According to HSE, the (100) surface of YAlN2 [Pna21] (11.9 Å film) has an ionization potential of 3.68 eV.

According to HSE, Ag<sub>Rh</sub> in AlPdRhZn [No. 99] (1 out of 8) has a density of states within about 0.4 eV of the Fermi level of 0.274 states/eV per atom.

According to HSE, Al<sub>2</sub>InP<sub>3</sub> [No. 9] has a lattice constant a of 6.860 Å, a lattice constant b of 11.90 Å, a lattice constant c of 6.856 Å, a density of 3.292 g/cm³, a mean distance to the nearest neighbour of 2.391 Å and a β of the conventional cell of 109.3 °.

According to GGA-PBEsol, the α-Br<sub>2</sub>Ga(001) surface [No. 52] (15.0 Å thin film) has a calculated smallest direct gap of 2.648 eV.

At the GGA-PBEsol level, the (010) surface of CeIrSb [Pnma] (9.1 Å film) shows a calculated band gap of 0.00 eV.

At the HSE level, the (100) surface of GdCu2Ge2 [I4/mmm] (8.1 Å film) (remark: doubtful: it includes the strain energy of another functional's geometry) shows a surface energy of 1.54 J/m².

According to MS1, the AsHfPZr(11-20) surface [No. 187] (9.2 Å thin film) (remark: doubtful: it includes the strain energy of another functional's geometry) has a surface energy of 1.67 J/m².

At the GGA-PBEsol level, the Ni<sub>3</sub>Rh(111) surface [No. 221] (8.2 Å thin film) (remark: doubtful) shows a density of states within about 0.2 eV of the Fermi level of 1.777 states/eV per atom.